| Compound | Case | Functional | Remark | C_Q(²H) [MHz] | EFG asymmetry parameter η |
|---|---|---|---|---|---|
| a-InGaZnO (In:Ga:Zn = 1:2:1) | H atom (of a hydroxyl; nearest O at 0.964 and 1.92 Å; its O has Ga at 2.09 Å (which has 5 O), In at 2.13 Å (6 O), In at 2.48 Å (5 O)) at interstitial H (charge -1; as a hydroxyl; nearest metals Ga at 2.3 Å, Ga at 2.4 Å, In at 2.5 Å, Ga at 2.6 Å and In at 2.9 Å) | HSE06 on r2SCAN geometries | such values missed their lab check, which had only other elements; a learned potential made the glass; metals trap two of the electrons, and in HSE06 such forms are almost never as stable as charge +1; includes a lasting rearrangement of the glass | 0.299 | 0.04 |
| amorphous GaZnO_x (Ga/Zn = 2/1) | H atom (of a hydroxyl; nearest O at 0.971 and 2.19 Å; its O has Ga at 1.94 Å (which has 3 O), Zn at 2.10 Å (4 O), Zn at 2.12 Å (4 O)) at interstitial H (charge -1; as a hydroxyl; nearest metals Ga at 2.4 Å, Zn at 2.5 Å, Ga at 2.7 Å, Zn at 2.8 Å and Ga at 2.9 Å) | r2SCAN | such values missed their lab check, which had only other elements; a learned potential made the glass; metals trap two of the electrons; includes a lasting rearrangement of the glass | 0.285 | 0.06 |
| amorphous In-Ga-Zn oxide (In:Ga:Zn = 2:3:1) | H atom (neighbours Ga at 1.67 Å (which has 3 O), In at 1.82 Å (3 O); nearest O at 2.62 and 2.67 Å) at an O vacancy holding one H (charge +1; as H on metal; the missing O was bonded to 2 In and 1 Ga; nearest metals Ga at 1.9 Å, In at 1.9 Å, In at 2.5 Å, Ga at 2.9 Å and Zn at 3.0 Å) | LAK on r2SCAN geometries | such values missed their lab check, which had only other elements; a learned potential made the glass | 0.100 | 0.08 |
| amorphous In-Zn oxide (In:Zn = 5:1) | H atom (of a hydroxyl; nearest O at 0.972 and 2.17 Å; its O has Zn at 2.06 Å (which has 4 O), In at 2.21 Å (5 O), In at 2.46 Å (6 O)) at an O vacancy holding two H (charge +2; as one H on metal and a hydroxyl; the missing O was bonded to 3 In; nearest metals In at 2.0 Å, In at 2.1 Å, In at 2.3 Å, Zn at 3.4 Å and In at 3.6 Å) | r2SCAN | such values missed their lab check, which had only other elements; a learned potential made the glass | 0.281 | 0.06 |
| a-InGaZnO (In:Ga:Zn = 1:4:1) | H atom (neighbours Ga at 1.59 Å (which has 3 O), Ga at 2.14 Å (2 O); nearest O at 2.64 and 2.88 Å) at an O vacancy holding one H (charge -1; as H on metal; the missing O was bonded to 3 Ga; nearest metals Ga at 1.5 Å, Ga at 2.1 Å, Ga at 2.4 Å, Ga at 3.7 Å and Ga at 3.8 Å) | HSE06 on r2SCAN geometries | such values missed their lab check, which had only other elements; a learned potential made the glass; metals trap two of the electrons, and in HSE06 such forms are almost never as stable as charge +1 | 0.075 | 0.08 |
| amorphous InZnO_x (In/Zn = 1/1) | H atom (neighbours Zn at 1.66 Å (which has 3 O), In at 2.03 Å (5 O), In at 2.44 Å (5 O); nearest O at 2.71 and 2.76 Å) at an O vacancy holding two H (charge +2; as one H on metal and a hydroxyl; the missing O was bonded to 3 In and 1 Zn; nearest metals Zn at 1.8 Å, In at 2.2 Å, In at 2.3 Å, In at 2.8 Å and In at 3.0 Å) | HSE06 on r2SCAN geometries | such values missed their lab check, which had only other elements; a learned potential made the glass; the sign means little, as η is near 1 | 0.042 | 0.90 |
| amorphous InZnO_x (In/Zn = 1/3) | H atom (neighbours Zn at 1.59 Å (which has 2 O), Zn at 1.89 Å (4 O); nearest O at 2.38 and 2.69 Å) at an O vacancy holding two H (charge 0; as two H on metals; the missing O was bonded to 4 Zn; nearest metals Zn at 1.7 Å, Zn at 2.0 Å, Zn at 2.5 Å, Zn at 3.1 Å and Zn at 3.4 Å) | LAK on r2SCAN geometries | such values missed their lab check, which had only other elements; a learned potential made the glass; includes a lasting rearrangement of the glass | 0.070 | 0.20 |
| amorphous InGaZnO4 of low density (5.24 g/cm³) | H atom (neighbours Ga at 1.52 Å (which has 3 O), Zn at 1.94 Å (4 O); nearest O at 2.05 and 2.73 Å) at an O vacancy with one H 3.1 Å away (charge -1; as H on metal; the missing O was bonded to 1 In, 2 Ga and 1 Zn; the metals nearest to the vacant site are Zn at 1.6 Å, In at 2.0 Å, Ga at 2.3 Å, In at 3.2 Å and Ga at 3.4 Å) | r2SCAN | such values missed their lab check, which had only other elements; a learned potential made the glass; it may ionize in a larger cell; metals trap two of the electrons, and in HSE06 such forms are almost never as stable as charge +1 | 0.085 | 0.19 |
| a-InGaZnO (In:Ga:Zn = 2:1:2) | H atom (neighbours In at 1.81 Å (which has 5 O), In at 1.94 Å (4 O); nearest O at 2.63 and 2.68 Å) at an O vacancy holding one H (charge +1; as H on metal; the missing O was bonded to 2 In and 1 Ga; nearest metals In at 2.0 Å, Ga at 2.0 Å, In at 2.1 Å, Ga at 3.2 Å and Zn at 3.6 Å) | r2SCAN | such values missed their lab check, which had only other elements; a learned potential made the glass; includes a lasting rearrangement of the glass | 0.079 | 0.01 |
| a-InGaZnO (In:Ga:Zn = 2:1:1) | H atom (neighbours Zn at 1.68 Å (which has 4 O), Ga at 1.73 Å (3 O), In at 2.30 Å (5 O); nearest O at 2.40 and 2.41 Å) at an O vacancy holding one H (charge -1; as H on metal; the missing O was bonded to 1 In, 1 Ga and 1 Zn; nearest metals Ga at 1.5 Å, In at 1.9 Å, Zn at 2.4 Å, Ga at 3.4 Å and Ga at 3.6 Å) | LAK on r2SCAN geometries | such values missed their lab check, which had only other elements; a learned potential made the glass; it may ionize in a larger cell; metals trap two of the electrons, and in HSE06 such forms are almost never as stable as charge +1 | 0.071 | 0.34 |
| amorphous GaZnO_x (Ga/Zn = 1/5) | H atom (neighbours Zn at 1.68 Å (which has 3 O), Zn at 1.73 Å (3 O); nearest O at 2.53 and 2.75 Å) at an O vacancy holding one H (charge -1; as H on metal; the missing O was bonded to 4 Zn; nearest metals Zn at 1.6 Å, Zn at 1.7 Å, Zn at 1.7 Å, Zn at 2.2 Å and Zn at 3.5 Å) | HSE06 on r2SCAN geometries | such values missed their lab check, which had only other elements; a learned potential made the glass; metals trap two of the electrons, and in HSE06 such forms are almost never as stable as charge +1 | -0.040 | 0.67 |
| amorphous GaZnO_x (Ga/Zn = 1/1) | H atom (of a hydroxyl; nearest O at 1.019 and 1.53 Å; its O has Ga at 1.98 Å (which has 5 O), Zn at 1.98 Å (4 O), Zn at 2.00 Å (4 O)) at interstitial H (charge +1; as a hydroxyl; nearest metals Zn at 2.3 Å, Ga at 2.3 Å, Zn at 2.4 Å, Ga at 2.6 Å and Ga at 2.6 Å) | LAK on r2SCAN geometries | such values missed their lab check, which had only other elements; a learned potential made the glass | 0.144 | 0.05 |
| a-InGaZnO (In:Ga:Zn = 3:2:1) | H atom (of a hydroxyl; nearest O at 0.996 and 1.68 Å; its O has Ga at 1.93 Å (which has 4 O), In at 2.15 Å (5 O), In at 2.52 Å (6 O)) at an O vacancy holding two H (charge +2; as one H on metal and a hydroxyl; the missing O was bonded to 3 In and 1 Ga; nearest metals In at 2.1 Å, In at 2.2 Å, Ga at 2.4 Å, In at 2.4 Å and Ga at 3.7 Å) | HSE06 on r2SCAN geometries | such values missed their lab check, which had only other elements; a learned potential made the glass | 0.200 | 0.05 |
| amorphous In-Ga-Zn oxide (In:Ga:Zn = 3:1:1) | H atom (neighbours Zn at 1.75 Å (which has 3 O), In at 1.83 Å (4 O); nearest O at 2.50 and 2.54 Å) at an O vacancy holding two H (charge 0; as two H on metals; the missing O was bonded to 4 In; nearest metals In at 2.1 Å, In at 2.2 Å, In at 2.4 Å, In at 2.6 Å and In at 3.8 Å) | r2SCAN | such values missed their lab check, which had only other elements; a learned potential made the glass; the structure isn't a minimum in HSE06 | 0.060 | 0.20 |
| a-InGaZnO (In:Ga:Zn = 4:1:1) | H atom (neighbours Ga at 1.60 Å (which has 3 O), Zn at 1.84 Å (4 O); nearest O at 2.45 and 2.48 Å) at interstitial H (charge -1; as H on metal; nearest metals Ga at 1.6 Å, Zn at 1.8 Å, In at 2.5 Å, Zn at 2.7 Å and Ga at 3.1 Å) | r2SCAN | such values missed their lab check, which had only other elements; a learned potential made the glass; usually not the lowest form at this charge; includes a lasting rearrangement of the glass | 0.079 | 0.23 |
| amorphous In-Ga-Zn oxide (In:Ga:Zn = 1:1:4) | H atom (neighbours Ga at 1.64 Å (which has 3 O), Zn at 1.83 Å (3 O); nearest O at 2.80 and 2.80 Å) at an O vacancy holding one H (charge +1; as H on metal; the missing O was bonded to 1 In, 1 Ga and 2 Zn; nearest metals Ga at 1.8 Å, Zn at 2.0 Å, In at 2.5 Å, Zn at 2.6 Å and Ga at 3.2 Å) | HSE06 on r2SCAN geometries | such values missed their lab check, which had only other elements; a learned potential made the glass | 0.062 | 0.44 |
| amorphous GaZnO_x (Ga/Zn = 1/2) | H atom (of a hydroxyl; nearest O at 0.984 and 1.71 Å; its O has Zn at 1.91 Å (which has 4 O), Zn at 1.96 Å (4 O)) at interstitial H (charge +1; as a hydroxyl; nearest metals Zn at 2.3 Å, Zn at 2.4 Å, Ga at 2.5 Å, Zn at 2.8 Å and Zn at 3.0 Å) | r2SCAN | such values missed their lab check, which had only other elements; a learned potential made the glass | 0.230 | 0.14 |
| a-InGaZnO (In:Ga:Zn = 2:1:3) | H atom (neighbours In at 1.89 Å (which has 4 O), In at 2.09 Å (5 O); nearest O at 2.65 and 2.69 Å) at an O vacancy holding two H (charge +2; as one H on metal and a hydroxyl; the missing O was bonded to 4 In; nearest metals In at 2.2 Å, In at 2.2 Å, In at 2.5 Å, Zn at 3.0 Å and In at 3.1 Å) | HSE06 on r2SCAN geometries | such values missed their lab check, which had only other elements; a learned potential made the glass; includes a lasting rearrangement of the glass | 0.053 | 0.08 |
| amorphous In-Zn oxide (In:Zn = 2:1) | H atom (neighbours In at 1.87 Å (which has 5 O), In at 2.31 Å (4 O); nearest O at 2.59 and 2.67 Å) at an O vacancy holding two H (charge 0; as two H on metals; the missing O was bonded to 3 In and 1 Zn; nearest metals In at 2.0 Å, In at 2.1 Å, In at 2.4 Å, Zn at 2.7 Å and In at 3.3 Å) | HSE06 on r2SCAN geometries | such values missed their lab check, which had only other elements; a learned potential made the glass | 0.035 | 0.24 |
| a-InGaZnO (In:Ga:Zn = 3:1:2) | H atom (neighbours Ga at 1.60 Å (which has 3 O), In at 2.22 Å (4 O), In at 2.39 Å (5 O); nearest O at 2.49 and 2.71 Å) at an O vacancy holding one H (charge -1; as H on metal; the missing O was bonded to 3 In and 1 Ga; nearest metals In at 2.0 Å, Ga at 2.1 Å, In at 2.2 Å, In at 2.2 Å and Zn at 3.3 Å) | r2SCAN | such values missed their lab check, which had only other elements; a learned potential made the glass; it may ionize in a larger cell; metals trap two of the electrons, and in HSE06 such forms are almost never as stable as charge +1 | 0.068 | 0.32 |
| amorphous InZnO_x (In/Zn = 1/5) | H atom (of a hydroxyl; nearest O at 1.024 and 1.54 Å; its O has Zn at 1.99 Å (which has 4 O), Zn at 2.04 Å (4 O), Zn at 2.16 Å (5 O)) at interstitial H (charge +1; as a hydroxyl; nearest metals Zn at 2.2 Å, Zn at 2.4 Å, Zn at 2.5 Å, Zn at 2.6 Å and Zn at 3.0 Å) | HSE06 on r2SCAN geometries | such values missed their lab check, which had only other elements; a learned potential made the glass; includes a lasting rearrangement of the glass | 0.144 | 0.09 |
| amorphous InGaO_x (In/Ga = 1/1) | H atom (of a hydroxyl; nearest O at 0.972 and 2.08 Å; its O has In at 2.17 Å (which has 6 O), In at 2.40 Å (5 O), In at 2.47 Å (6 O)) at an O vacancy holding two H (charge +2; as one H on metal and a hydroxyl; the missing O was bonded to 2 In and 1 Ga; nearest metals Ga at 1.8 Å, In at 2.3 Å, In at 2.9 Å, In at 3.7 Å and Ga at 3.7 Å) | r2SCAN | such values missed their lab check, which had only other elements; a learned potential made the glass | 0.277 | 0.03 |
| amorphous InZnO_x (In/Zn = 1/2) | H atom (neighbours Zn at 1.68 Å (which has 3 O), In at 1.86 Å (4 O), Zn at 1.99 Å (4 O); nearest O at 2.46 and 2.50 Å) at an O vacancy holding two H (charge +2; as one H on metal and a hydroxyl; the missing O was bonded to 1 In and 3 Zn; nearest metals Zn at 1.7 Å, In at 1.9 Å, Zn at 2.2 Å, Zn at 2.7 Å and In at 3.3 Å) | r2SCAN | such values missed their lab check, which had only other elements; a learned potential made the glass; the sign means little, as η is near 1 | 0.049 | 1 |
| amorphous InGaO_x (In/Ga = 2/1) | H atom (neighbours Ga at 1.72 Å (which has 4 O), In at 1.90 Å (4 O); nearest O at 2.52 and 2.53 Å) at interstitial H (charge -1; as H on metal; nearest metals Ga at 1.7 Å, In at 1.9 Å, In at 2.9 Å, In at 3.2 Å and Ga at 3.6 Å) | LAK on r2SCAN geometries | such values missed their lab check, which had only other elements; a learned potential made the glass; usually not the lowest form at this charge | 0.066 | 0.28 |
| a-InGaZnO (In:Ga:Zn = 1:3:6) | H atom (neighbours Zn at 1.71 Å (which has 3 O), Zn at 1.76 Å (4 O), Zn at 1.93 Å (4 O); nearest O at 2.40 and 2.54 Å) at interstitial H (charge -1; as H on metal; nearest metals Zn at 1.7 Å, Zn at 1.8 Å, Zn at 1.9 Å, Zn at 2.4 Å and Ga at 3.1 Å) | r2SCAN | such values missed their lab check, which had only other elements; a learned potential made the glass; usually not the lowest form at this charge; includes a lasting rearrangement of the glass | 0.037 | 0.84 |
| a-InGaZnO (In:Ga:Zn = 4:2:3) | H atom (neighbours Ga at 1.52 Å (which has 3 O); nearest O at 2.15 and 2.50 Å) at an O vacancy with one H 2.2 Å away (charge -1; as H on metal; the missing O was bonded to 2 In and 2 Ga; the metals nearest to the vacant site are In at 1.5 Å, Zn at 1.7 Å, In at 2.3 Å, Ga at 2.8 Å and Ga at 3.7 Å) | LAK on r2SCAN geometries | such values missed their lab check, which had only other elements; a learned potential made the glass; metals trap two of the electrons, and in HSE06 such forms are almost never as stable as charge +1 | 0.090 | 0.01 |
| a-InGaZnO (In:Ga:Zn = 5:1:6) | H atom (of a hydroxyl; nearest O at 0.991 and 1.80 Å; its O has Zn at 1.96 Å (which has 4 O), Ga at 2.15 Å (5 O), In at 2.31 Å (5 O)) at interstitial H (charge -1; as a hydroxyl; nearest metals Ga at 2.4 Å, In at 2.5 Å, Ga at 2.5 Å, Zn at 2.6 Å and Zn at 2.6 Å) | r2SCAN | such values missed their lab check, which had only other elements; a learned potential made the glass; it may ionize in a larger cell; metals trap two of the electrons, and in HSE06 such forms are almost never as stable as charge +1; includes a lasting rearrangement of the glass | 0.218 | 0.04 |
| amorphous In-Ga-Zn oxide (In:Ga:Zn = 10:1:1) | H atom (neighbours In at 1.82 Å (which has 4 O), Zn at 2.16 Å (4 O); nearest O at 2.61 and 2.64 Å) at interstitial H (charge -1; as H on metal; nearest metals In at 1.8 Å, Zn at 2.2 Å, In at 2.8 Å, In at 3.2 Å and In at 3.2 Å) | HSE06 on r2SCAN geometries | such values missed their lab check, which had only other elements; a learned potential made the glass; usually not the lowest form at this charge; includes a lasting rearrangement of the glass | 0.049 | 0.17 |
| amorphous InGaO_x (In/Ga = 1/5) | H atom (neighbours Ga at 1.68 Å (which has 3 O), Ga at 1.68 Å (3 O); nearest O at 2.68 and 2.70 Å; H at 2.23 Å) at an O vacancy holding two H (charge 0; as two H on metals; the missing O was bonded to 3 Ga; nearest metals Ga at 1.9 Å, Ga at 2.0 Å, Ga at 2.1 Å, Ga at 3.7 Å and Ga at 3.9 Å) | LAK on r2SCAN geometries | such values missed their lab check, which had only other elements; a learned potential made the glass | 0.089 | 0.24 |
| amorphous In-Ga-Zn oxide (In:Ga:Zn = 1:3:2) | H atom (of a hydroxyl; nearest O at 1.003 and 1.63 Å; its O has Ga at 1.95 Å (which has 4 O), Zn at 2.00 Å (5 O), Zn at 2.22 Å (4 O)) at interstitial H (charge +1; as a hydroxyl; nearest metals Ga at 2.3 Å, Zn at 2.4 Å, Zn at 2.5 Å, Zn at 2.7 Å and Ga at 2.9 Å) | LAK on r2SCAN geometries | such values missed their lab check, which had only other elements; a learned potential made the glass; includes a lasting rearrangement of the glass | 0.186 | 0.06 |